First-principles data

When near-interface Ge dangling bond (back bonds: 2 Ge, 1 O) in GeO₂ on Ge(001) (0.9 Å into the Ge from interface 1, total charge 0, reaction: Ge• + HF → Ge-F + H) is calculated with LC-ωPBE (remark: one path at one site in one model; the path dips below its end; not checked against measurements), the EFS relative to neutral DB + HF(g) is 1.28 eV.

We ran RPBE on a silicon dangling bond back-bonded to three oxygen atoms near the interface of SiO₂ with Si(001) (3.1 Å into the amorphous SiO2 from interface 1, total charge 0, reaction: Si• + HF → Si-F + H) (remark: one path at one site in one model; the products have a lower arrangement; not checked against measurements) and found that its EFS relative to neutral DB + HF(g) is -0.68 eV.